Computed values

compound & theory & remark & result \\
\hline
an amorphous solid of 25.0% Na2O, 75.0% SiO2 by moles & r2SCAN+rVV10 & a learned potential made the glass & ρ 2.38 g/cm^3 \\
amorphous Si$_{20.1}$Al$_{15.8}$O$_{64}$ & r2SCAN+rVV10 & a learned potential made the glass & constant-volume specific heat (harmonic approximation, 100 K) 0.257 J g⁻¹ K⁻¹; constant-volume specific heat (harmonic approximation, 150 K) 0.415 J g⁻¹ K⁻¹; constant-volume specific heat (harmonic approximation, 200 K) 0.551 J g⁻¹ K⁻¹; constant-volume specific heat (harmonic approximation, 250 K) 0.664 J g⁻¹ K⁻¹; constant-volume specific heat (harmonic approximation, 300 K) 0.758 J g⁻¹ K⁻¹; constant-volume specific heat (harmonic approximation, 400 K) 0.897 J g⁻¹ K⁻¹ \\